Q: What does transition-state theory on HSE06-D3(BJ)//r²SCAN+rVV10 give for the reaction Cl* + H* → HCl(g) (recombinative desorption) at two bonded surface atoms (Ga-Cl and As-H) on otherwise bare GaAs(111)A-(2 × 2) surface (1.66 nm² supercell) (remark: r2SCAN+rVV10 missed its lab check on barriers)?
A: The log10 of the rate constant of crossing the barrier in s⁻¹ (400 °C) is 4.8, the log10 of the rate constant of crossing the barrier in s⁻¹ (550 °C) is 6.3 and the log10 of the rate constant of crossing the barrier in s⁻¹ (700 °C) is 7.4.

Task: estimate the transition-state theory on HSE06-D3(BJ)//r²SCAN+rVV10 result for the reaction O-H* + GeCl4 + NH3 → O-GeCl3* + NH3·HCl (first ligand exchange) on α-cristobalite SiO2(101) with 4.9 single silanols per nm² (1.63 nm² cell) (remark: r2SCAN+rVV10 missed its lab check on barriers; the products lie above the transition state).
Answer: log10 of the rate constant of crossing the barrier in s⁻¹ (from the adsorbed state, 100 °C) 8.5, log10 of the rate constant of crossing the barrier in s⁻¹ (from the adsorbed state, 200 °C) 9.0, log10 of the rate constant of crossing the barrier in s⁻¹ (from the adsorbed state, 300 °C) 9.3 and log10 of the rate constant of crossing the barrier in s⁻¹ (from the adsorbed state, 400 °C) 9.6

Q: What does transition-state theory on rev-vdW-DF2//r²SCAN+rVV10 give for the etch step (*N)SiF3 + HF(g) + NH3(g) → *NH + NH3(g) + SiF4(g) (HF breaking the last Si-N back bond, with NH3 as the proton's relay; once the site has reacted with 2 HF) on NH2/NH-terminated a-Si3N4 (4.3 NH2 nm⁻², 4.3 NH nm⁻²) (Si site with initial Si-F bond lengths of 1.57, 1.58 and 1.59 Å and Si-N of 1.68 Å, cleavage of the 1.68 Å bond, 1.16 nm² surface cell) (remark: r2SCAN+rVV10 missed its lab check on barriers; a higher saddle may lie on the way; a lower path may exist; its edge-sharing tetrahedra may be unusually reactive; one patch of a glass that a learned potential made; one site of one small amorphous model; the reference surface relaxed to a lower form; the surface is metastable, as it has a lower form)?
A: The log10 of the rate constant of crossing the barrier in s⁻¹ (from the adsorbed state, 25 °C) is -27.6, the log10 of the rate constant of crossing the barrier in s⁻¹ (from the adsorbed state, 250 °C) is -10.7 and the log10 of the rate constant of crossing the barrier in s⁻¹ (from the adsorbed state, 600 °C) is -1.7.

Task: estimate the transition-state theory on HSE06-D3(BJ)//r²SCAN+rVV10 with a CCSD(T) cluster correction result for the reaction Si-H* + Si3H8 → Si-SiH2(SiH3)* + SiH4 (ligand exchange on a hydrogen-ended surface) on Si(100)-2×1 slab with the dangling bond of every dimer atom saturated by one H (cell area 1.18 nm²) (remark: not checked against measurements).
Answer: log10 of the rate constant of crossing the barrier in s⁻¹ (from the adsorbed state, 300 °C) -10.6 and log10 of the rate constant of crossing the barrier in s⁻¹ (from the adsorbed state, 400 °C) -7.3

Task: estimate the transition-state theory on r²SCAN+rVV10 result for the reaction PHC(CH3)3* → PH* + H* + CH2C(CH3)2(g) (β-hydride elimination; the group's β H atom goes to a surface Ge atom that is two bonds from its site) at the two atoms of one dimer (Ge-PHC(CH3)3 and Ge-H) on otherwise clean Si(001)-(2×1) with all first-layer atoms being Ge (2.36 nm² supercell) (remark: not checked against measurements).
Answer: log10 of the rate constant of crossing the barrier in s⁻¹ (400 °C) -2.8, log10 of the rate constant of crossing the barrier in s⁻¹ (600 °C) 0.9, log10 of the rate constant of crossing the barrier in s⁻¹ (800 °C) 3.2 and log10 of the rate constant of crossing the barrier in s⁻¹ (1000 °C) 4.8

Q: What does transition-state theory on r²SCAN+rVV10 give for the ligand transfer F* + SiCl4 → Cl* + SiFCl3, which hands Cl to a top In atom (originally bonded to 3 O and 3 F) on fluorinated (111)-oriented slab of bixbyite In2O3 with 3.4 × 10¹⁴ fluorine atoms per cm² (1.78 nm² supercell) (remark: this method missed its lab check on barriers; the reagent may bind far more strongly at the surface's O)?
A: The log10 of the rate constant of crossing the barrier in s⁻¹ (from the adsorbed state, 150 °C) is 2.4, the log10 of the rate constant of crossing the barrier in s⁻¹ (from the adsorbed state, 250 °C) is 4.2 and the log10 of the rate constant of crossing the barrier in s⁻¹ (from the adsorbed state, 350 °C) is 5.3.

Task: estimate the transition-state theory on r²SCAN+rVV10 result for the reaction O-H* + O-Ta(NtBu)(NEt2)2* → (O)2Ta(NtBu)(NEt2)* + HNEt2 (later ligand exchange; following O-H* + Ta(NtBu)(NEt2)3 → O-Ta(NtBu)(NEt2)2* + HNEt2; the grafted Ta is bonded to one O and one OH of the surface) on hydroxyl-terminated hexagonal La2O3(0001) with a surface OH density of 10.0 nm⁻² (1.20 nm² supercell) (remark: this method missed its lab check on barriers; may be largely strain; other bonds change too; the products lie above the transition state).
Answer: log10 of the rate constant of crossing the barrier in s⁻¹ (100 °C) 8.2, log10 of the rate constant of crossing the barrier in s⁻¹ (200 °C) 9.1, log10 of the rate constant of crossing the barrier in s⁻¹ (300 °C) 9.7 and log10 of the rate constant of crossing the barrier in s⁻¹ (400 °C) 10.1

Task: estimate the transition-state theory on r²SCAN+rVV10 result for the reaction H* + H* → H2(g) (recombinative desorption) at two bonded surface atoms (Sc-H and N-H) on otherwise clean GaN(10-10) (1.32 nm² cell) (remark: this method missed its lab check on barriers).
Answer: log10 of the rate constant of crossing the barrier in s⁻¹ (700 °C) 8.8, log10 of the rate constant of crossing the barrier in s⁻¹ (900 °C) 9.5 and log10 of the rate constant of crossing the barrier in s⁻¹ (1100 °C) 9.9

Q: What does transition-state theory on rev-vdW-DF2//r²SCAN+rVV10 give for the ligand transfer F* + B(NMe2)3 → NMe2* + BF(NMe2)2, which hands NMe2 to a top Zn atom (originally bonded to 4 F and 1 O) on fluorinated ZnO(10-10) in the wurtzite structure, 11.9×10¹⁴ F/cm² (1.34 nm² supercell) (remark: r2SCAN+rVV10 missed its lab check on barriers; a structure isn't fully relaxed; its electronic state is in doubt; other bonds change too; the path was followed in a higher electronic state; the surface is metastable, as it has a lower form)?
A: The log10 of the rate constant of crossing the barrier in s⁻¹ (from the adsorbed state, 150 °C) is -1.5, the log10 of the rate constant of crossing the barrier in s⁻¹ (from the adsorbed state, 250 °C) is 1.0 and the log10 of the rate constant of crossing the barrier in s⁻¹ (from the adsorbed state, 350 °C) is 2.7.

Q: What does transition-state theory on rev-vdW-DF2//r²SCAN+rVV10 give for the ligand transfer F* + Ga(NMe2)3 → NMe2* + GaF(NMe2)2, which hands NMe2 to a top La atom (originally bonded to 9 F) on LaF3(0001) (1.33 nm² cell) (remark: r2SCAN+rVV10 missed its lab check on barriers; a higher saddle may lie on the way; a lower path may exist; the products lie above the transition state)?
A: The log10 of the rate constant of crossing the barrier in s⁻¹ (from the adsorbed state, 150 °C) is -5.2, the log10 of the rate constant of crossing the barrier in s⁻¹ (from the adsorbed state, 250 °C) is -1.7 and the log10 of the rate constant of crossing the barrier in s⁻¹ (from the adsorbed state, 350 °C) is 0.7.

Task: estimate the transition-state theory on HSE06-D3(BJ)//r²SCAN+rVV10 result for the etch step (*Ge)2GeF2 + HF(g) + HF(g) → (*Ge)GeF3 + *GeH + HF(g) (HF breaking the Ge-Ge back bond, with a second HF as the proton's relay; once the site has reacted with 1 HF) on H-Ge(100) surface (2×1, 1 H on each dimer atom) (cell area 1.28 nm²) (remark: r2SCAN+rVV10 missed its lab check on barriers; a lower path may exist).
Answer: log10 of the rate constant of crossing the barrier in s⁻¹ (from the adsorbed state, 25 °C) -24.7, log10 of the rate constant of crossing the barrier in s⁻¹ (from the adsorbed state, 250 °C) -8.6 and log10 of the rate constant of crossing the barrier in s⁻¹ (from the adsorbed state, 600 °C) 0.1

Task: estimate the transition-state theory on RPBE//r²SCAN+rVV10 result for the reaction H* + H* → H2(g) (recombinative desorption) at two bonded surface atoms (Ga-H and Sb-H) on otherwise clean GaSb(110) (1.58 nm² cell) (remark: r2SCAN+rVV10 missed its lab check on barriers).
Answer: log10 of the rate constant of crossing the barrier in s⁻¹ (400 °C) 5.6, log10 of the rate constant of crossing the barrier in s⁻¹ (550 °C) 7.0 and log10 of the rate constant of crossing the barrier in s⁻¹ (700 °C) 8.0

Task: estimate the transition-state theory on r²SCAN+rVV10 result for the reaction O-AlMeCl* + H2O → O-AlCl(OH)* + CH4 (co-reactant's ligand exchange; following O-H* + AlMe2Cl → O-AlMeCl* + CH4; the grafted Al is bonded to one O and one OH of the surface) on HfO2 (amorphous, OH coverage 6.7 nm⁻²) (cell area 1.19 nm²) (remark: this method missed its lab check on barriers; one patch of a glass that a learned potential made; the barrier may be largely the molecule's release from another site).
Answer: log10 of the rate constant of crossing the barrier in s⁻¹ (from the adsorbed state, 300 °C) 4.6 and log10 of the rate constant of crossing the barrier in s⁻¹ (from the adsorbed state, 400 °C) 5.7

Task: estimate the transition-state theory on rev-vdW-DF2//r²SCAN+rVV10 result for the ligand transfer F* + Ti(NMe2)4 → NMe2* + TiF(NMe2)3, which hands NMe2 to a top Hf atom (originally bonded to 6 F) on HfF4(100) (1.52 nm² cell) (remark: r2SCAN+rVV10 missed its lab check on barriers; a higher saddle may lie on the way; a lower path may exist; the products lie above the transition state).
Answer: log10 of the rate constant of crossing the barrier in s⁻¹ (from the adsorbed state, 150 °C) 11.1, log10 of the rate constant of crossing the barrier in s⁻¹ (from the adsorbed state, 250 °C) 11.5 and log10 of the rate constant of crossing the barrier in s⁻¹ (from the adsorbed state, 350 °C) 11.7

Task: estimate the transition-state theory on r²SCAN+rVV10 result for the reaction Ga(C2H5)3(g) → Ga(C2H5)2* + C2H5* (dissociative adsorption; Ga(C2H5)2 goes to the P atom and C2H5 to the In atom) at two bonded surface atoms (bare In and bare P) on clean InP(110) (1.47 nm² cell) (remark: this method missed its lab check on barriers; a higher saddle may lie on the way).
Answer: log10 of the rate constant of crossing the barrier in s⁻¹ (from the adsorbed state, 400 °C) 8.9, log10 of the rate constant of crossing the barrier in s⁻¹ (from the adsorbed state, 550 °C) 9.5 and log10 of the rate constant of crossing the barrier in s⁻¹ (from the adsorbed state, 700 °C) 9.9